| compound | symmetry | theory | wavelength (dip in reflectance) [nm] | reflectance (dip in reflectance) [%] |
|---|---|---|---|---|
| Sc2HfRu3 | P-3m1 | r²SCAN | 720 | 34 |
| Mg23Y6 | Fm-3m, no. 225 | r²SCAN | 630 | 63 |